First-principles data

Zn at the Σ5 (001) twist boundary in body-centred cubic Mo, one solute atom per 0.99 nm² by RPBE (remark: only its sign in r2SCAN was checked against measurements) => Rice-Wang change in the work of separation per solute atom (negative if embrittling) (solute left where the cleavage finds it) -1.08 eV